RPBE//rev-vdW-DF2 predicts that the reaction Sc(acac)3(g) + SiH3Cl(g) → ScSi(s) + 9/4 CH3C(O)CHCCH2(g) + 15/4 CO(g) + 19/4 H2(g) + HCl(g) (acac: acetylacetonate) (remark: this method missed its lab check, putting depositions too far uphill) has an electronic energy change of the reaction, ΔE of 13.67 eV, a ΔG at 200 °C with each gas at 1 bar of 5.45 eV, a ΔG at 300 °C with each gas at 1 bar of 4.01 eV and a ΔG at 400 °C with each gas at 1 bar of 2.56 eV.
RPBE//rev-vdW-DF2 gives the reaction CoCp(CO)2(g) + 2 SiH2Cl2(g) → CoSi2(s) + 5/2 C2H2(g) + 2 CO(g) + 4 HCl(g) (remark: this method missed its lab check, putting depositions too far uphill) an electronic energy change of the reaction, ΔE of 7.92 eV, a ΔG at 200 °C with each gas at 1 bar of 3.80 eV, a ΔG at 300 °C with each gas at 1 bar of 3.03 eV and a ΔG at 400 °C with each gas at 1 bar of 2.25 eV.